DFT results

According to optB88-vdW//r²SCAN+rVV10, the reaction [CHO2]* + Ru(tmm)(CO)3 → [CHO2]Ru(tmm)(CO)2* + CO (Ru(tmm)(CO)3 = tricarbonyl(trimethylenemethane)ruthenium) at a full inhibitor layer of HCOOH (bound by HCOOH → CHO2* + ½ H2; 6.7 per nm²) on bare Cu(111) (1.48 nm² cell) (remark: not checked against measurements; an unconfirmed saddle) has an ETS relative to the separated reactants of 1.06 eV and an energy barrier with respect to the adsorbed state of 1.68 eV. According to ωB97M-V//r²SCAN+rVV10, the reaction MoO2Cl2 → MoO2Cl* + Cl* at a full inhibitor layer of acetylacetone (enol) (bound by Hacac + OH* → C5H7O2* + H2O; 3.3 per nm²), less one molecule per cell, on a-HfO2 with a surface OH coverage of 6.7 per nm² (supercell area of 1.19 nm²) (remark: not checked against measurements; one patch of a glass that a learned potential made; the inhibitors move aside, over an unknown barrier; the top may be a constrained point on the way into the layer; the top of the way in, as none of the reaction's own was located) has an ETS relative to the separated reactants of -0.25 eV and a shift of the transition-state energy by the inhibitor, inhibited less uninhibited surface, each at its best site of 1.35 eV. According to rev-vdW-DF2//r²SCAN+rVV10, the reaction [C6H13S]* + Mo(CO)6 → [C6H13S]Mo(CO)5* + CO at a full inhibitor layer of hexanethiol (bound by HexSH → C6H13S* + ½ H2; 5.9 per nm²) on Mo(110) (clean surface) (supercell area of 1.54 nm²) (remark: not checked against measurements; the top may be a constrained point on the way into the layer) has an ETS relative to the separated reactants of 5.84 eV. At the r²SCAN+rVV10 level, the reaction MoO2Br2 → MoO2Br2* (between the inhibitors) at a full inhibitor layer of butanethiol (bound by BuSH → C4H9S* + ½ H2; 6.1 per nm²), less one molecule per cell, on W(110) (clean surface) (supercell area of 1.48 nm²) (remark: not checked against measurements; the inhibitors move aside, over an unknown barrier; the reference layer relaxed to a lower form; the top may be a constrained point on the way into the layer) shows an ETS relative to the separated reactants of -0.55 eV. According to ωB97M-V//r²SCAN+rVV10, the reaction O-H* + Si(NCO)4 → O-Si(NCO)3* + HNCO at a full inhibitor layer of (dimethylamino)trimethylsilane (bound by SiMe3(NMe2) + H* → SiC3H9* + C2H7N; 2.8 per nm²) on a-SiO2 with a surface OH coverage of 4.1 per nm² (supercell area of 1.45 nm²) (remark: not checked against measurements; one patch of a glass that a learned potential made; the slab has a lower form) has an ETS relative to the separated reactants of 1.86 eV, an energy barrier with respect to the adsorbed state of 2.74 eV, a shift of the transition-state energy by the inhibitor, inhibited less uninhibited surface, each at its best site of 1.49 eV, a reaction energy to the adsorbed products, relative to the separated reactants of -0.28 eV and an overall reaction energy, separated reactants to separated products of 0.17 eV. At the rev-vdW-DF2//r²SCAN+rVV10 level, the reaction O-[C4H12NSi]* + MoCl5 → O-MoCl4* + [C4H12NSi]Cl at a full inhibitor layer of bis(dimethylamino)dimethylsilane (bound by SiMe2(NMe2)2 + H* → SiC4H12N* + C2H7N; 2.0 per nm²), less one molecule per cell, on amorphous MoO3 with an OH density of 4.1 nm⁻², as a model of native Mo oxide (supercell area of 1.46 nm²) (remark: not checked against measurements; an unconfirmed saddle; one patch of a glass that a learned potential made) shows an ETS relative to the separated reactants of 0.36 eV and an energy barrier with respect to the adsorbed state of 1.60 eV. According to ωB97M-V//r²SCAN+rVV10, the reaction Mo(PhEt)* + H2 → MoH(PhEt·H)* on hydroxylated monoclinic ZrO2(-111), with 4.5 bridging OH per nm², carrying the product of Mo(PhEt)2 → Mo(PhEt)* + PhEt (supercell area of 1.33 nm²) (remark: not checked against measurements; a lower path may exist; the precursor's own reaction is doubtful) has an ETS relative to the separated reactants of 0.23 eV. At the rev-vdW-DF2//r²SCAN+rVV10 level, the reaction O-H* + MoCl5 → O-MoCl4* + HCl at a full inhibitor layer of benzoic acid (bound by PhCOOH + OH* → C7H5O2* + H2O; 4.5 per nm²), less one molecule per cell, on amorphous Al2O3 with 7.2 OH per nm² (1.11 nm² cell) (remark: not checked against measurements; an unconfirmed saddle; one patch of a glass that a learned potential made; other bonds change too; the slab has a lower form) shows an ETS relative to the separated reactants of 0.13 eV, an energy barrier with respect to the adsorbed state of 0.82 eV and a shift of the transition-state energy by the inhibitor, inhibited less uninhibited surface, each at its best site of 1.14 eV. According to HSE06-D3(BJ)//r²SCAN+rVV10, the reaction N-H* + HfCl4 → N-HfCl3* + HCl at a full inhibitor layer of octylphosphonic acid (bound by OctPO3H2 + NH2* → PC8H18O3* + NH3; 4.3 per nm²), less one molecule per cell, on amorphous Si3N4 with 4.3 NH2 and 4.3 NH per 100 Å² of surface (supercell area of 1.16 nm²) (remark: not checked against measurements; its edge-sharing tetrahedra may be unusually reactive; one patch of a glass that a learned potential made; the reference layer relaxed to a lower form; the slab has a lower form) has an ETS relative to the separated reactants of 0.90 eV, an energy barrier with respect to the adsorbed state of 1.32 eV, a shift of the transition-state energy by the inhibitor, inhibited less uninhibited surface, each at its best site of 2.40 eV, a reaction energy to the adsorbed products, relative to the separated reactants of 0.83 eV and an overall reaction energy, separated reactants to separated products of 0.72 eV. At the HSE06-D3(BJ)//r²SCAN+rVV10 level, the reaction O-[C3H9Si]* + Ru(EtCp)2 → O-Ru(EtCp)* + [C3H9Si]EtCp (Ru(EtCp)2 = bis(ethylcyclopentadienyl)ruthenium) at a full inhibitor layer of (dimethylamino)trimethylsilane (bound by SiMe3(NMe2) + H* → SiC3H9* + C2H7N; 2.5 per nm²) on a-Si2N2O with NH2, OH and NH surface densities of 1.7, 3.4 and 3.4 nm⁻² (supercell area of 1.18 nm²) (remark: not checked against measurements; from a constrained structure, not a true saddle; its edge-sharing tetrahedra may be unusually reactive; one patch of a glass that a learned potential made; the slab has a lower form) shows an ETS relative to the separated reactants of 4.94 eV and an energy barrier with respect to the adsorbed state of 5.64 eV. At the r²SCAN+rVV10 level, the reaction Ru(tmm)(CO)3 → Ru(tmm)(CO)2* + CO* (Ru(tmm)(CO)3 = tricarbonyl(trimethylenemethane)ruthenium) at a full inhibitor layer of (dimethylamino)trimethylsilane (bound by SiMe3(NMe2) → SiC5H14N* + H*; 2.7 per nm²), less one molecule per cell, on clean (111) face of CoSi2 exposing a Si-Co-Si triple layer (supercell area of 1.10 nm²) (remark: not checked against measurements; the top may be a constrained point on the way into the layer) shows an ETS relative to the separated reactants of 0.32 eV and a shift of the transition-state energy by the inhibitor, inhibited less uninhibited surface, each at its best site of 2.32 eV. At the r²SCAN+rVV10 level, the reaction [C3H4F3S]* + Hf(NMe2)4 → NMe2* + [C3H4F3S]Hf(NMe2)3 (Hf(NMe2)4 = tetrakis(dimethylamido)hafnium) at a full inhibitor layer of CF3C2H4SH (bound by CF3C2H4SH → C3H4SF3* + ½ H2; 5.7 per nm²), less one molecule per cell, on Ru(0001) (clean surface) (supercell area of 1.57 nm²) (remark: not checked against measurements; a surface atom is drawn up, over an unknown barrier; from a constrained structure, not a true saddle; the reference layer relaxed to a lower form) shows an ETS relative to the separated reactants of 4.83 eV and an energy barrier with respect to the adsorbed state of 5.41 eV. According to optB88-vdW//r²SCAN+rVV10, the reaction [C2H5O]* + Mo(CO)6 → [C2H5O]Mo(CO)5* + CO at a full inhibitor layer of ethanol (bound by EtOH → C2H5O* + ½ H2; 6.7 per nm²) on clean (100) surface of TiN (supercell area of 1.78 nm²) (remark: not checked against measurements; from a constrained structure, not a true saddle) has an ETS relative to the separated reactants of 3.97 eV. At the rev-vdW-DF2//r²SCAN+rVV10 level, the reaction [C4H7O]* + MoO2Cl2 → Cl* + [C4H7O]MoO2Cl* at a full inhibitor layer of butanal (bound by butanal → C4H7O* + ½ H2; 5.4 per nm²), less one molecule per cell, on Pt(111) (clean surface) (supercell area of 1.67 nm²) (remark: not checked against measurements; the reference layer relaxed to a lower form; the top may be a constrained point on the way into the layer) shows an ETS relative to the separated reactants of 0.18 eV. According to ωB97M-V//r²SCAN+rVV10, the reaction O-H* + HfCl4 → O-HfCl3* + HCl at a full inhibitor layer of aniline (bound by aniline + OH* → C6H6N* + H2O; 3.3 per nm²) on hexagonal-phase La2O3(0001) hydroxylated to 10.0 OH groups/nm² (supercell area of 1.20 nm²) (remark: not checked against measurements; from a constrained structure, not a true saddle; the slab has a lower form; the surface has many forms, and lower ones may exist) has an ETS relative to the separated reactants of 0.56 eV, an energy barrier with respect to the adsorbed state of 1.51 eV and a shift of the transition-state energy by the inhibitor, inhibited less uninhibited surface, each at its best site of 3.19 eV. At the HSE06-D3(BJ)//r²SCAN+rVV10 level, the reaction Ge-H* + MoCl5 → Ge-MoCl4* + HCl at a full inhibitor layer of (dimethylamino)trimethylsilane (bound by SiMe3(NMe2) + H* → SiC3H9* + C2H7N; 3.3 per nm²), less one molecule per cell, on Si0.5Ge0.5(100) with OH on the Si end and H on the Ge end of each dimer, placed on alternate sides of the row (supercell area of 1.22 nm²) (remark: not checked against measurements; an electron may have moved between the precursor and the surface; from a constrained structure, not a true saddle; one random arrangement of the alloy) shows an ETS relative to the separated reactants of 0.47 eV and a shift of the transition-state energy by the inhibitor, inhibited less uninhibited surface, each at its best site of 1.46 eV. According to optB88-vdW//r²SCAN+rVV10, the reaction O-[C3H9Si]* + HfCl4 → O-HfCl3* + [C3H9Si]Cl at a full inhibitor layer of (dimethylamino)trimethylsilane (bound by SiMe3(NMe2) + H* → SiC3H9* + C2H7N; 2.3 per nm²) on hydroxylated rutile SnO2(110), with 4.7 terminal OH and 4.7 bridging OH per nm² (1.29 nm² cell) (remark: not checked against measurements; sensitive to the slab's thickness; the top may be a constrained point on the way into the layer) has an ETS relative to the separated reactants of 1.00 eV. According to r²SCAN+rVV10, the reaction [C5H14NSi]* + Hf(NMe2)4 → NMe2* + [C5H14NSi]Hf(NMe2)3* (Hf(NMe2)4 = tetrakis(dimethylamido)hafnium) at a full inhibitor layer of (dimethylamino)trimethylsilane (bound by SiMe3(NMe2) → SiC5H14N* + ½ H2; 2.0 per nm²) on Rh(111) (clean surface) (supercell area of 0.99 nm²) (remark: not checked against measurements; from a constrained structure, not a true saddle; r2SCAN+rVV10's magnetism here may be an artefact) has an ETS relative to the separated reactants of 2.82 eV and an energy barrier with respect to the adsorbed state of 3.84 eV.